Computed values

compound, case, functional, remark, bond length averaged over the stretching bonds [Å], Cartesian interatomic force constant along the bond [eV/Å²]
amorphous SiO₂ with a surface OH density of 4.1 nm⁻², "band of the antisymmetric Si-O stretch of O bonded to two Si (one mode per cell) at the reacting site after the step O-H* + SiMe3(NEt2) → O-SiMe2(NEt2)* + CH4, computational cell 1.5 nm² in area", r2SCAN+rVV10, "one small patch, and a learned potential made the glass; the product may have lower forms", 1.615, 26.5